Simulation summary

With HSE06, we obtain for W2InGaO8 (Imm2) (at 3 GPa) a calculated energy band gap of 0.00 eV.
With DD-r²SCANH, we obtain for orthorhombic GaAl4As4Sb (Imm2, orthorhombic) (keeping the InAl4As4Sb lattice) a calculated energy band gap of 1.80 eV.